{"compound": "monoclinic V3MoO8", "space_group": "P2/m", "method": "PET-OMat-S (machine-learned potential)", "remark": "doubtful: it relaxed to a cell whose proportions differ from the given one's by over 8%; without LO-TO splitting", "highest zone-center phonon [cm-1]": 741}